rhombohedral LiPF₆ (R-3) | PBE | static permittivity: 6